Simulation summary

PBEsol run on amorphous SiO2 slab bearing 4.1 OH per square nanometer of surface, band of the symmetric C-H stretch of CH3 bonded to N (2 modes per cell) at the reacting site before the step (O)2Hf(NEtMe)2* + H2O → (O)2Hf(NEtMe)(OH)* + HNEtMe (earlier: Hf(NEtMe)4 binds at O-H and loses NEtMe as HNEtMe, then the grafted group loses NEtMe as HNEtMe to another O-H), 1.5 nm² cell (remark: one small patch, and a learned potential made the glass) finished: bond length averaged over the stretching bonds = 1.110 Å
PBE0-D3(BJ)//ωB97X-D3(BJ) run on the gas-phase protolysis Mo(CH2CHCH2)Cp(CO)2 + (CH3)3CNH2 → Mo((CH3)3CNH)Cp(CO)2 + CH3CHCH2 (remark: the same calculation in ωB97M-V missed its lab check on transition metals' reaction enthalpies) finished: molar reaction enthalpy ΔrH at T = 298 K = 51.9 kJ/mol
r²SCAN with semicore states run on amorphous InGaO_x (In/Ga = 2/1), In atom (bonded to 7 O at 2.17 to 2.39 Å), defect-free, quenched sample 5 (remark: such values missed their lab check, which had only other elements; a learned potential made the glass) finished: C_Q (e²qQ/h) of ¹¹⁵In = 146 MHz
HSE06 run on polar o-Hf0.5Zr0.5O2 with 6.25% of the cations replaced by K and 4.69% of the O sites left vacant as compensation, stress-free, one quasi-random Hf15Zr15K2O61 cell, single domain, axis 1 the long one and 3 along the polarization as counted from fluorite (remark: not checked against measurements; a more distorted form of the stress-free polar phase is lower) finished: stiffness matrix element C44 = 82 GPa, stiffness matrix element C55 = 73 GPa, stiffness matrix element C66 = 99 GPa
r²SCAN+rVV10 run on Er-doped anatase TiO2 with 1 Er on the Ti sublattice and 1 H at interstitial sites per 16 f.u., lowest arrangement found, stress-free, space group Pm (remark: not checked against measurements) finished: effective coordination number of Er = 5.9, maximum erbium offset with respect to its site in the ideal structure = 0.01 Å, maximum oxygen offset with respect to its site in the ideal structure = 0.53 Å, mean hydrogen–ligand distance = 0.973 Å, shortest bond distance involving hydrogen = 0.973 Å, effective coordination number of H = 1
DD-PBE0 on HSE06 geometries run on Si, O_i–Te_Si center, charge +1, spin 1/2, about Cs symmetry, nucleus: Si with 4 Si at 2.35 to 2.36 Å, 5.75 Å from the atom with the most spin, mean of 2 alike, the higher in isotropic coupling's size of 2 such (remark: probably depends on the cell's size; the isotropic part lacks core polarization) finished: ²⁹Si Fermi contact term = -21.9 MHz, silicon-29 dipolar hyperfine coupling constant (A∥ − A_iso)/2 = -0.37 MHz
r2SCAN run on OsAl (Pm-3m), Y_Os, rich limits set by the pure elements or spontaneous vacancies, ignoring other compounds (remark: not checked against measurements) finished: Y impurity formation energy in the Os-rich limit, referenced to bulk Y = 1.48 eV, Y impurity formation energy in the Al-rich limit, referenced to bulk Y = 0.59 eV
optB86b-vdW on r²SCAN geometries run on TiSi2 (Cmcm), vacancy-mediated migration of lithium, on Si's site, paired with a vacancy of Si, axes a < c < b (remark: the same calculation in r2SCAN missed its lab check) finished: diffusion activation energy at constant vacancy concentration = 0.79 eV
r²SCAN+rVV10 run on dimerized Si0.5Ge0.5(100)-(2×1) with all dimer atoms singly capped by fluorine, etch step F2(g) → F (on a further Ge and a further Si) + F (on the site's neighbour Si), with the surface's Ge-Si parted (the first reaction of F2 near the Ge-Si back bond of (*Ge)(*Si)(*SiF)GeF), at a site with one Ge that starts bonded to F at 1.75, Si at 2.40, Si at 2.47 and Ge at 2.44 Å, 1.22 nm² cell (remark: not checked against measurements; one random arrangement of the alloy) finished: adsorption energy E_ads before reaction (negative = exothermic) = -0.23 eV, ΔE_rxn from isolated reactants to product = -6.71 eV
HSE06 on r²SCAN geometries run on amorphous In-Zn oxide (In:Zn = 2:1), O atom (of a hydroxyl; neighbours In at 2.19 Å (which has 6 O), In at 2.23 Å (5 O), In at 2.23 Å (5 O); H at 0.986 Å; 0.99 Å from the defect) at interstitial H (charge +1; as a hydroxyl; nearest metals Zn at 2.3 Å, In at 2.6 Å, In at 2.7 Å, In at 2.7 Å and In at 2.8 Å) (remark: such values missed their lab check; a learned potential made the glass; the structure isn't a minimum in HSE06) finished: oxygen-17 quadrupolar coupling C_Q = -5.17 MHz, quadrupolar asymmetry = 0.62
r²SCAN+rVV10 run on perovskite BaZrO3 with 1 In for Zr and 1 Ta for Zr in 8 formula units, lowest arrangement found, stress-free, space group P-1, pseudocubic axes a ≤ b ≤ c (remark: not checked against measurements; its symmetry isn't settled) finished: cell length a = 4.178 Å, lattice constant b = 4.178 Å, unit-cell dimension c = 4.192 Å, cell volume per formula unit = 73.17 Å3, average bond angle at anions shared by neighboring octahedra = 178.8 degrees
r2SCAN run on amorphous InZnO_x (In/Zn = 5/1), Zn atom (bonded to 4 O; 3.83 Å from the defect) at an O vacancy (charge 0; the missing O was bonded to 3 In; nearest metals In at 1.7 Å, In at 1.8 Å, In at 2.1 Å, In at 3.5 Å and In at 3.8 Å) (remark: not checked against measurements; a learned potential made the glass; it may ionize in a larger cell; with the core hole its sign may differ) finished: initial-state Zn 1s core-level binding energy shift relative to the Zn average in the defect-free film = 0.03 eV, ΔEB(Zn 1s, initial state) with respect to the same site in the defect-free cell = 0.18 eV